tetragonal BaSrZr$_{2}$O$_{6}$ (No. 123), at 3 GPa by PBE -> a-axis length 4.175 Å, length of lattice vector c 8.349 Å, ρ 5.745 g/cc, avg. NN distance r$_{NN}$ 2.251 Å, Zr-site bond length averaged over the 6 nearest neighbours 2.087 Å
tetragonal Ba$_{3}$HfTi$_{2}$O$_{9}$ (No. 123), at 9 GPa by PBEsol -> relative change in volume ΔV/V$_{0}$ -4.512 %
orthorhombic Zr$_{2}$N$_{2}$ClBr (No. 25), +1.6% (001) biaxial strain by HSE06@PBE -> theoretical band gap 3.0 eV
orthorhombic NaFeMnO$_{4}$ (No. 74) by PBE (remark: not the ground state) -> D(E) averaged from about 0.4 eV below to about 0.4 eV above E$_{F}$ 0.453 states/eV per atom, spin polarization near the Fermi level -15.60 %, largest atomic spin magnetic moment 3.635 μB
KCuH3 (I4/mcm), +3% biaxial strain in the (001) plane, other dimensions held by PET-OMAD-S (machine-learned potential) -> energy relative to the unstrained structure 3.499 meV/atom, half-trace of the in-plane stress tensor (compression negative) 1.558 GPa
cubic TiSi$_{3}$Ge$_{4}$ (No. 215) by PBE (remark: without LO-TO splitting) -> maximum zone-center phonon frequency (no LO-TO splitting) 357 1/cm
tetragonal TlInAs$_{2}$ (No. 123) by PBE -> D(E) averaged from about 0.2 eV below to about 0.2 eV above E$_{F}$ 0.406 states/eV per atom, average v$_{F}$ 7.876 10⁵ m/s
trigonal HfZr$_{2}$N$_{3}$ (No. 164), uniaxial ε_[11-20] = +2.4%, ε$_{⊥}$ = 0 by r2SCAN -> theoretical band gap 0.0 eV
monoclinic HfZrS$_{4}$ (No. 10), applied [010]–[100] shear of +4.5% by PBE -> theoretical min. direct gap 0.912 eV
TaSiC2 (R3m) by PBE -> D(E) averaged from about 0.2 eV below to about 0.2 eV above E$_{F}$ 0.391 states/eV per atom, average v$_{F}$ 3.622 10⁵ m/s
orthorhombic Mg$_{3}$Cd$_{5}$Te$_{8}$ (No. 38), Amm2 ordering, 38% unlike pairs by PBE -> formation enthalpy -0.6 eV/atom
hexagonal ZrN (No. 194), +3% (0001) biaxial strain by PET-OMAD-S (machine-learned potential) (remark: without LO-TO splitting) -> maximum zone-center phonon frequency (no LO-TO splitting) 627 1/cm